Simulation summary

| compound | symmetry | system | theory | remark | result |
|---|---|---|---|---|---|
| orthorhombic GeSiO$_4$ | C222$_1$, #20 | +1% equibiaxial strain in (001) | MACE-MPA-0 (machine-learned potential) | - | energy relative to the unstrained cell 0.542 meV/atom; mean in-plane stress, positive in tension 0.560 GPa |
| monoclinic HfZr$_2$MoC$_2$N$_2$ | Cm, #8 | +1.5% equibiaxial strain in (001) | MACE-MPA-0 (machine-learned potential) | - | energy relative to the unstrained cell 5.363 meV/atom; mean in-plane stress, positive in tension 4.549 GPa |
| monoclinic LuScSi$_2$O$_7$ | C2, #5 | -0.8% equibiaxial strain in (010) | MACE-MPA-0 (machine-learned potential) | - | energy relative to the unstrained cell 1.290 meV/atom; mean in-plane stress, positive in tension -2.108 GPa |
| monoclinic PdNiGeSi | Pm, #6 | [100]–[010] shear strain: +5.4% | SevenNet-l3i5 (machine-learned potential) | - | energy relative to the unstrained cell 5.939 meV/atom; shear stress 2.462 GPa |
| ScBa2BiO6 | P4/mmm | +4.5% biaxial strain in the (001) plane | PBEsol | - | energy relative to the unstrained cell 47.21 meV/atom; mean in-plane stress, positive in tension 10.48 GPa |
| PbSnCl$_4$ | - | freestanding sheet, +4% uniaxial strain along the shortest lattice vector | SevenNet-0 (machine-learned potential) | - | energy relative to the unstrained cell 3.202 meV/atom; uniaxial stress, positive in tension 0.505 N/m |
| tetragonal Ge$_2$CO$_2$ | I$\bar{4}$m2, #119 | (001)-plane biaxial strain: +1%, cell clamped out of plane | SevenNet-l3i5+D3(BJ) (machine-learned potential) | doubtful: it relaxed to a cell whose proportions differ from the given one's by over 8% | energy relative to the unstrained cell 1.648 meV/atom; mean in-plane stress, positive in tension 1.943 GPa |
| monoclinic Zn$_4$Te$_3$S | Cm, #8 | +3% uniaxial deformation along [010] | CHGNet 0.3.0 (machine-learned potential) | - | energy relative to the unstrained cell 2.348 meV/atom; uniaxial stress, positive in tension 0.928 GPa |
| tetragonal RuNiAl$_2$ | P4/mmm, #123 | -1% equibiaxial strain in (001) | PET-OMat-S (machine-learned potential) | - | energy relative to the unstrained cell 2.410 meV/atom; mean in-plane stress, positive in tension -3.012 GPa |
| monoclinic Sn$_2$GeSi$_3$N$_8$ | C2, #5 | +0.8% equibiaxial strain in (001) | PBE | - | energy relative to the unstrained cell 1.747 meV/atom; mean in-plane stress, positive in tension 3.091 GPa |
| SnCuO$_2$ | - | freestanding sheet, +4.5% in-plane uniaxial strain perpendicular to the shortest lattice vector, other dimensions fixed | PBEsol | - | energy relative to the unstrained cell 11.97 meV/atom; uniaxial stress, positive in tension 2.417 N/m |
| rhombohedral GeCSi$_6$ | R3, #146 | -2% equibiaxial strain in (0001) | PET-OMat-S (machine-learned potential) | - | energy relative to the unstrained cell 7.097 meV/atom; mean in-plane stress, positive in tension -3.394 GPa |
| monoclinic In$_3$BAs$_4$ | Pm, #6 | +4.5% uniaxial deformation along [010] | PBE | - | energy relative to the unstrained cell 9.946 meV/atom; uniaxial stress, positive in tension 2.770 GPa |
| tetragonal CuI | P4/nmm, #129 | +1% uniaxial deformation along [110] | optB88-vdW | - | energy relative to the unstrained cell -0.064 meV/atom; uniaxial stress, positive in tension -0.076 GPa |
| monoclinic CrMnB$_8$ | C2/m, #12 | +1.5% equibiaxial strain in (001) | MACE-MPA-0 (machine-learned potential) | - | energy relative to the unstrained cell 5.709 meV/atom; mean in-plane stress, positive in tension 8.002 GPa |
| wurtzite AlP | - | +3% uniaxial deformation along [11$\bar{2}$0] | PET-OMat-S (machine-learned potential) | - | energy relative to the unstrained cell 6.934 meV/atom; uniaxial stress, positive in tension 3.489 GPa |
| orthorhombic HfZr$_2$CN$_2$ | Imm2, #44 | [001]–[100] shear strain: +5.4% | PET-OMat-S (machine-learned potential) | - | energy relative to the unstrained cell 20.75 meV/atom; shear stress 10.16 GPa |
| wurtzite SiGe | - | +1.2% equibiaxial strain in (0001) | LDA | - | energy relative to the unstrained cell 3.906 meV/atom; mean in-plane stress, positive in tension 2.482 GPa |
| hexagonal MnS | P6$_3$/mmc, #194 | -2.4% [11$\bar{2}$0] uniaxial strain, lateral dimensions fixed | PET-OMat-S (machine-learned potential) | - | energy relative to the unstrained cell 2.676 meV/atom; uniaxial stress, positive in tension -2.656 GPa |
| trigonal Si$_2$GeSn | P3m1, #156 | -0.8% uniaxial deformation along [11$\bar{2}$0] | PET-MAD-S 1.6 (machine-learned potential) | - | energy relative to the unstrained cell 0.566 meV/atom; uniaxial stress, positive in tension -0.864 GPa |
| spinel Na$_2$MoO$_4$ | - | +0.5% uniaxial deformation along [001] | PET-OMat-S (machine-learned potential) | - | energy relative to the unstrained cell 0.077 meV/atom; uniaxial stress, positive in tension 0.355 GPa |
| orthorhombic WCrSi$_4$ | Cmmm, #65 | -1.6% equibiaxial strain in (001) | PET-OMAD-S (machine-learned potential) | - | energy relative to the unstrained cell 11.11 meV/atom; mean in-plane stress, positive in tension -9.208 GPa |
| trigonal InGa$_3$Se$_3$S | P3m1, #156 | -0.8% equibiaxial strain in (0001) | PBE+D3(BJ) | - | energy relative to the unstrained cell 1.224 meV/atom; mean in-plane stress, positive in tension -0.834 GPa |
| LuSc5Ta2O14 | C2 | +2.4% biaxial strain in the (001) plane | PET-MAD-S 1.6+D3(BJ) (machine-learned potential) | - | energy relative to the unstrained cell 11.07 meV/atom; mean in-plane stress, positive in tension 6.149 GPa |
| tetragonal Cu$_2$ZnSnS$_4$ | I$\bar{4}$, #82 | +1.6% [001] uniaxial strain, lateral dimensions fixed | PBE | - | energy relative to the unstrained cell 1.293 meV/atom; uniaxial stress, positive in tension 1.423 GPa |
| monoclinic Sn$_3$Ge$_4$Si$_3$ | Cm, #8 | +3% equibiaxial strain in (11$\bar{2}$0) | vdW-DF-C09 | - | energy relative to the unstrained cell 16.80 meV/atom; mean in-plane stress, positive in tension 3.167 GPa |
| hexagonal Mg$_2$WB$_6$ | P6/mmm, #191 | -1% equibiaxial strain in (0001) | PET-OMat-S (machine-learned potential) | - | energy relative to the unstrained cell 3.455 meV/atom; mean in-plane stress, positive in tension -5.983 GPa |
| FeLa2BiO6 | R-3 | +1.6% uniaxial strain along [1-100], other dimensions held | MACE-MPA-0 (machine-learned potential) | - | energy relative to the unstrained cell 2.250 meV/atom; uniaxial stress, positive in tension 3.021 GPa |
| hexagonal Ta$_2$NbV$_3$N$_6$ | P$\bar{6}$, #174 | +3% equibiaxial strain in (0001) | r2SCAN | - | energy relative to the unstrained cell 37.84 meV/atom; mean in-plane stress, positive in tension 18.79 GPa |
| monoclinic MgCdZn$_2$Te$_4$ | Cm, #8 | +0.75% equibiaxial strain in (001) | r2SCAN | - | energy relative to the unstrained cell 0.622 meV/atom; mean in-plane stress, positive in tension 0.463 GPa |
| monoclinic PtPdTe$_4$ | P2$_1$/c, #14 | +2.4% [001] uniaxial strain, lateral dimensions fixed | PET-OMAD-S (machine-learned potential) | - | energy relative to the unstrained cell 4.665 meV/atom; uniaxial stress, positive in tension 2.543 GPa |
| monoclinic Ti$_5$MoIr$_6$ | Pm, #6 | +0.75% equibiaxial strain in (010) | PET-OMAD-S (machine-learned potential) | - | energy relative to the unstrained cell 1.747 meV/atom; mean in-plane stress, positive in tension 2.493 GPa |